NbOBr2, Sb substituting for Nb in a sheet, 1 in 8
functional: HSE06
ionization potential: 6.09 eV

orthorhombic KCN in No. 59
functional: HSE06
calculated band gap: 6.98 eV

PdZn5 in Amm2, (010) surface, 4.2 Å film
functional: PBEsol
remark: doubtful
mean density of states in a window of roughly ±0.2 eV centred on E_F: 0.392 states/eV per atom

trigonal Pb₆STe₅ in No. 164, (10-10) surface plane, 7.8 Å thick layer
functional: PET-OMat-S (machine-learned potential)
γ_surf: 0.28 J m⁻²

orthorhombic RbICl in No. 63
functional: r2SCAN
cell volume per atom: 45.0 Å³/atom

Mg3BN3 in P63/mmc, Rh substituting for Mg (3-fold site), 1 in 24
functional: r2SCAN
calculated max. energy gap near E_F: 0.569 eV
calculated energy gap between occupied and unoccupied states: 0.000 eV

monoclinic Ga₂Ni₅Pt₂ in No. 12, (001) surface plane, 11.0 Å thick layer
functional: OFR2
remark: doubtful: it includes the strain energy of another functional's geometry
γ_surf: 1.75 J m⁻²

tetragonal Fe₃Ta₂La in No. 123, (110) surface plane, 8.6 Å thick layer
functional: optPBE-vdW
net magnetic moment μ: 0.37 μB/atom

D022 Al₃Ta in No. 139, La incorporated on the Ta sublattice, 1/9 substitution
functional: HSE06
mean density of states in a window of roughly ±0.4 eV centred on E_F: 0.167 states/eV per atom

orthorhombic NiMnGe in No. 62, (001) surface plane, 7.0 Å thick layer
functional: PBEsol
γ_surf: 2.07 J m⁻²

CaGe2P2 in R-3m, sheet, 1 layer
functional: LDA
ionization potential: 4.93 eV

trigonal Ag₃NaK₂C₆N₆ in No. 162, neutral N vacancy, supercell of 36 atoms
functional: PBEsol
M_tot per cell: 3 μB